Simulation summary

We ran transition-state theory on r2SCAN+rVV10 on the reaction Al-O + NH3 → Al-NH2 + H-O of one molecule with one Al-O bond in vitreous HfAl2O5 (at one 1.83 Å bond picked for a low transition state and for a low product, with the attacked Al bonded to 4 O, and the leaving O to 2 Al and 1 Hf at angles of 109° and 132° to the bond) (remark: not checked against measurements; a learned potential made the glass; other bonds change too; may be several orders of magnitude too high; the search is unsure in glasses with a metal; includes the molecule's move from another atom, where it may react more easily; no tunnelling or back reaction) and found that its common logarithm of the rate constant in s⁻¹ at T = 25 °C, given a molecule neighboring the bond is -0.1. We ran DFT-r2SCAN on Ta(Si) in Si2ON2 (Cmc2_1) (remark: the spin is unsure; this charge state isn't settled) and found that its m_loc(Ta), q = 0, PAW-sphere projection is 0.68 Bohr magnetons, its m_loc(Ta), q = -2, PAW-sphere projection is 0.48 Bohr magnetons and its m_loc(Ta), q = -4, PAW-sphere projection is 0.55 Bohr magnetons. We ran r2SCAN+rVV10 on the (101) surface of non-polar orthorhombic (Pbcn) HfO2 (with water at a chemical potential of -1.5 eV from a free molecule's energy at 0 K, lowest termination found) (remark: this method missed its lab check) and found that its surface energy is 1.70 J/m². When an inhibitor layer of aniline (bound by aniline → C6H6N* + ½ H2) on bare TiN(100) (1.78 nm² cell) is calculated with r2SCAN+rVV10 (remark: this method missed its lab check on layers' densities and losses; its electronic state is in doubt), the θ_sat, until sites run out or further molecules gain over 0.7 eV less than the first is 4.5 molecules per nm². We ran collision-limit rate theory on PBE0-D3(BJ)//ωB97X-D3(BJ) on the protonolysis reaction ScCl3 + HN(CH3)2 → Sc(N(CH3)2)Cl2 + HCl in the gas phase (remark: the same calculation in ωB97M-V missed its lab check on rates; no saddle was found, and the real rate may be far lower; the pair may be trapped as a complex) and found that its log10 k∞ at 100 °C (upper limit, k∞ in cm³ molecule⁻¹ s⁻¹) is -21.2, its log10 k∞ at 200 °C (upper limit, k∞ in cm³ molecule⁻¹ s⁻¹) is -18.8, its log10 k∞ at 300 °C (upper limit, k∞ in cm³ molecule⁻¹ s⁻¹) is -17.3 and its log10 k∞ at 400 °C (upper limit, k∞ in cm³ molecule⁻¹ s⁻¹) is -16.2. When the Sc vacancy on Al-terminated L12 Al3Sc(210) (bulk-terminated, minimum-surface-energy termination) is calculated with RPBE (remark: the same calculation in r2SCAN missed its lab check on pure metals' adatoms; its lowest form is Al vacancy plus Sc vacancy plus Al adatom; a lower form of the defect may exist; this ideal face wouldn't be stable in equilibrium), the migration barrier along [001] is 2.35 eV, the E_f + Em, diffusion ∥ [001], stoichiometric, 300 °C is 2.92 eV and the migration energy in the [001] direction referenced to the lowest metastable state on the path is 1.66 eV. When the recoil ejection of F from the surface of Si(111), with one H on each top Si atom, then modified (H replaced by F: 7.8 per nm²) (kick along the outward normal to the F atom, which has 1 F-Si bond to the surface and is outermost, 1.15 nm² cell at 0 K, one trajectory after a recoil of 6.778 eV) is calculated with r2SCAN molecular dynamics, the largest force drawing F back toward the surface is 4.35 eV/Å, the vertical rise Δz of F at maximum force is 0.53 angstrom, the ejection angle from the surface normal as the F clears the surface is 0 degrees, the surface-parallel component of the F kinetic energy at escape is 0.00 eV, the total kinetic energy of the slab atoms at the moment the F comes clear is 0.25 eV and the max atomic displacement (slab atoms, at the time of F escape) is 0.58 angstrom. We ran scalar-relativistic r2SCAN on the krypton–tin neutral-atom pair in isolation (lowest-energy electronic solution found, vs. two non-interacting atoms) (remark: not checked against measurements) and found that its interaction potential at an internuclear distance of 2.2 Å is 2.395 eV, its interaction potential at an internuclear distance of 2.4 Å is 1.030 eV, its interaction potential at an internuclear distance of 2.6 Å is 0.381 eV, its interaction potential at an internuclear distance of 2.8 Å is 0.087 eV, its interaction potential at an internuclear distance of 3 Å is -0.034 eV and its interaction potential at an internuclear distance of 3.25 Å is -0.075 eV.